DFT results

compound	symmetry	system	method	result
paramontroseite vanadium(IV) oxide	No. 62	(010) plane strained biaxially by -1.2%	optB86b-vdW+SOC	N(E) within ~0.4 eV of E$_F$ 0.528 states/eV per atom; largest local spin magnetic moment μ$_{spin}$ 1.019 μB; largest absolute orbital contribution to an atom's magnetic moment 0.024 μB
Y$_3$Zn$_2$CdIn$_6$	No. 12	-	HSE06	N(E) within ~0.4 eV of E$_F$ 0.298 states/eV per atom
NbPd$_2$	No. 12	-	AM05	N(E) within ~0.4 eV of E$_F$ 0.629 states/eV per atom
SnCd$_6$S$_3$Te$_4$	No. 44	-	PBEsol	N(E) within ~0.4 eV of E$_F$ 0.128 states/eV per atom
LaNb$_2$Ir$_2$	No. 69	-	optB88-vdW	N(E) within ~0.4 eV of E$_F$ 0.686 states/eV per atom
ordered Ta$_{0.25}$Nb$_{0.75}$Cr$_2$	No. 115	-	MS-PBEl	N(E) within ~0.4 eV of E$_F$ 1.014 states/eV per atom; ΔE$_{mix}$ vs. Fd$\bar{3}$m TaCr$_2$ and Fd$\bar{3}$m NbCr$_2$ -0.330 meV/atom
WNbS$_2$Se$_2$	No. 8	-	r2SCAN+rVV10	N(E) within ~0.4 eV of E$_F$ 0.383 states/eV per atom
ZrNbN$_2$	No. 123	-	optB88-vdW	N(E) within ~0.4 eV of E$_F$ 0.471 states/eV per atom
In$_7$N$_3$Sb$_4$	No. 146	under 6 GPa pressure	r2SCAN-L	N(E) within ~0.4 eV of E$_F$ 0.195 states/eV per atom
In2Ga5N4As3	Cm	-	r2SCAN+SOC	N(E) within ~0.4 eV of E$_F$ 0.059 states/eV per atom
CoV	No. 221	-	rev-vdW-DF2	N(E) within ~0.4 eV of E$_F$ 1.273 states/eV per atom; near-E$_F$ spin polarization 43.02 %; largest local spin magnetic moment μ$_{spin}$ 1.178 μB
Zr$_3$Se$_2$	No. 139	-	r2SCAN+D3(BJ)	N(E) within ~0.4 eV of E$_F$ 0.459 states/eV per atom
V5NbC2N4	Amm2	-	r2SCAN	N(E) within ~0.4 eV of E$_F$ 0.334 states/eV per atom
LuScB$_4$	No. 47	-	r2SCAN+SOC	N(E) within ~0.4 eV of E$_F$ 0.267 states/eV per atom; ΔE$_{mix}$ vs. P6/mmm ScB$_2$ and P6/mmm LuB$_2$ 7.518 meV/atom
In$_7$N$_3$As$_3$Sb	No. 44	uniaxially strained by -2.4% along [001]	HSE06	N(E) within ~0.4 eV of E$_F$ 0.076 states/eV per atom; strain energy 1.363 meV/atom; uniaxial normal stress (compression negative) -0.680 GPa
ordered Sn$_{0.4}$Si$_{0.2}$Ge$_{0.4}$	No. 44	-	optB88-vdW	N(E) within ~0.4 eV of E$_F$ 0.107 states/eV per atom; ΔE$_{mix}$ vs. Imm2 Sn$_2$Si$_3$ and Imm2 Sn$_2$Ge$_3$ 11.89 meV/atom